alpha-cristobalite SiO2 (101) surface, single silanol coverage 4.9 /nm², reaction O-SiH2(NEt2)* + H2O + H2O → O-SiH2(OH)* + HNEt2 + H2O (co-reactant's ligand exchange; following O-H* + SiH2(NEt2)2 → O-SiH2(NEt2)* + HNEt2; the grafted Si is bonded to one O of the surface), A = 1.63 nm² per surface cell; rev-vdW-DF2//r2SCAN+rVV10 (remark: not checked against measurements); E_ads of both co-adsorbed molecules before reaction (negative if bound): -1.08 eV; net reaction energy including product desorption, from separated reactants to separated products: -0.38 eV; energy of reaction from isolated reactants to isolated products, at the best site identified: -0.43 eV; reaction energy from separated reactants to adsorbed products, before desorption: -1.04 eV; energy change on desorption of both gaseous reaction products: 0.66 eV
β-Si3N4(0001) with 6.0 × 10^14 cm⁻² NH2 and 6.0 × 10^14 cm⁻² NH, etch step (*N)2(*NH)Si(NH2) + HF(g) + NH3(g) → (*N)(*NH)SiF(NH2) + *NH + NH3(g) (HF breaking the Si-N back bond (to *N), with NH3 as the proton's relay), surface area of 1.50 nm² per cell; RPBE//r2SCAN+rVV10 (remark: not checked against measurements); pre-reaction coadsorption energy of both molecules, negative when bound: -0.65 eV